DFT results

Formula	Symmetry	System	Functional	Result
(131)-oriented MoIr5 surface	Cmmm	-	the study of adsorption in the RPA (on RPBE's orbitals and structures)	RPA site-preference energy of CO (top minus best other site) -0.42 eV
(101)-oriented LiPd5Cu2 surface	I4/mmm	-	the study of adsorption in the RPA (on RPBE's orbitals and structures)	RPA site-preference energy of CO (top minus best other site) 0.18 eV
(112)-oriented NiIn2 surface	I4/mmm	-	the study of adsorption in the RPA (on RPBE's orbitals and structures)	RPA site-preference energy of CO (top minus best other site) -0.08 eV
(0001)-oriented TaRu3 surface	P63/mmc	sites: 2	the study of adsorption in the RPA (on RPBE's orbitals and structures)	RPA site-preference energy of CO (top minus best other site) 0.04 eV
HfRh6Al5	Cmmm	(010) surface	the study of adsorption in the RPA (on RPBE's orbitals and structures)	RPA site-preference energy of CO (top minus best other site) -0.54 eV
(111)-oriented L12 LaPd3 surface	Pm-3m	-	the study of adsorption in the RPA (on RPBE's orbitals and structures)	RPA site-preference energy of CO (top minus best other site) 0.13 eV
RhSb	Pnma	(001) surface, sites: 2	the study of adsorption in the RPA (on RPBE's orbitals and structures)	RPA site-preference energy of CO (top minus best other site) -0.49 eV
(001)-oriented NbNi2Ir surface	Cmcm	sites: 2	the study of adsorption in the RPA (on RPBE's orbitals and structures)	RPA site-preference energy of CO (top minus best other site) -0.25 eV
(001)-oriented La2NiIr surface	Amm2	-	the study of adsorption in the RPA (on RPBE's orbitals and structures)	RPA site-preference energy of CO (top minus best other site) 0.17 eV
(001)-oriented SrIr2Ge2 surface	I4/mmm	-	the study of adsorption in the RPA (on RPBE's orbitals and structures)	RPA site-preference energy of CO (top minus best other site) -0.01 eV
(001)-oriented Pd5Cu2Sb surface	I4/mmm	-	the study of adsorption in the RPA (on RPBE's orbitals and structures)	RPA site-preference energy of CO (top minus best other site) 0.33 eV; RPA energy of H at the top site relative to its most stable non-top site 0.70 eV
LaPdPt3B	P6/mmm	(0001) surface	the study of adsorption in the RPA (on RPBE's orbitals and structures)	RPA site-preference energy of CO (top minus best other site) -0.08 eV
(001)-oriented NaSrHg surface	P4/nmm	sites: 2	the study of adsorption in the RPA (on RPBE's orbitals and structures)	RPA site-preference energy of CO (top minus best other site) 0.03 eV
Mg3Rh4B2	P2/m	(100) surface	the study of adsorption in the RPA (on RPBE's orbitals and structures)	RPA site-preference energy of CO (top minus best other site) -0.30 eV
(10-14)-oriented Hf2CN surface	R-3m	-	the study of adsorption in the RPA (on RPBE's orbitals and structures)	RPA site-preference energy of CO (top minus best other site) -0.22 eV
(111)-oriented Sc2Ir6B surface	Fm-3m	sites: 2	the study of adsorption in the RPA (on RPBE's orbitals and structures)	RPA site-preference energy of CO (top minus best other site) -0.24 eV
(0001)-oriented Ti2W2C3 surface	R-3m	sites: 2	the study of adsorption in the RPA (on RPBE's orbitals and structures)	RPA site-preference energy of CO (top minus best other site) -0.17 eV
(100)-oriented Ru2Be2Ga surface	P4/mbm	-	the study of adsorption in the RPA (on RPBE's orbitals and structures)	RPA site-preference energy of CO (top minus best other site) -0.18 eV
(0001)-oriented Sr2PdZn surface	R3m	-	the study of adsorption in the RPA (on RPBE's orbitals and structures)	RPA site-preference energy of CO (top minus best other site) 0.28 eV
(001)-oriented Dy2Ru2Be surface	Immm	-	the study of adsorption in the RPA (on RPBE's orbitals and structures)	RPA site-preference energy of CO (top minus best other site) 0.06 eV
(001)-oriented Sc4Ni3Si surface	Pmm2	-	the study of adsorption in the RPA (on RPBE's orbitals and structures)	RPA site-preference energy of CO (top minus best other site) 0.24 eV
(10-10)-oriented CaNi4B surface	P6/mmm	-	the study of adsorption in the RPA (on RPBE's orbitals and structures)	RPA site-preference energy of CO (top minus best other site) 0.01 eV
Lu2Ni2In	Cmmm	(010) surface	the study of adsorption in the RPA (on RPBE's orbitals and structures)	RPA site-preference energy of CO (top minus best other site) 0.23 eV
(001)-oriented WRu2 surface	I41/amd	-	the study of adsorption in the RPA (on RPBE's orbitals and structures)	RPA site-preference energy of CO (top minus best other site) 0.62 eV
(001)-oriented Dy4Ni3Ga surface	Pmm2	-	the study of adsorption in the RPA (on RPBE's orbitals and structures)	RPA site-preference energy of CO (top minus best other site) 0.26 eV
(110)-oriented Ni2BeSi surface	Fm-3m	-	the study of adsorption in the RPA (on RPBE's orbitals and structures)	RPA site-preference energy of CO (top minus best other site) -0.06 eV
(130)-oriented TaIrZn surface	Cmcm	-	the study of adsorption in the RPA (on RPBE's orbitals and structures)	RPA site-preference energy of CO (top minus best other site) 0.00 eV
Ir3InGa2	P-3m1	(11-20) surface, sites: 2	the study of adsorption in the RPA (on RPBE's orbitals and structures)	RPA site-preference energy of CO (top minus best other site) -0.66 eV
D024 HfPt3	P63/mmc	(0001) surface	the study of adsorption in the RPA (on RPBE's orbitals and structures)	RPA site-preference energy of CO (top minus best other site) -0.08 eV
(0001)-oriented Ta2GeC surface	P63/mmc	-	the study of adsorption in the RPA (on RPBE's orbitals and structures)	RPA site-preference energy of CO (top minus best other site) 0.33 eV
(11-21)-oriented Hf2TaB6 surface	P6/mmm	-	the study of adsorption in the RPA (on RPBE's orbitals and structures)	RPA site-preference energy of CO (top minus best other site) -0.22 eV
(011)-oriented SrPd6Cu6 surface	Immm	-	the study of adsorption in the RPA (on RPBE's orbitals and structures)	RPA site-preference energy of CO (top minus best other site) 0.30 eV